{"compound": "CuGaSnSe4", "space_group": "I-4, no. 82", "method": "r²SCAN+rVV10 and r²SCAN", "strongest Raman line [cm-1]": 180, "strongest Raman line percent of area": 37, "strongest Raman line efficiency [×10⁻⁹ per cm per sr]": 20000, "total Raman efficiency [×10⁻⁹ per cm per sr]": 55000, "mean electronic permittivity": 9.17}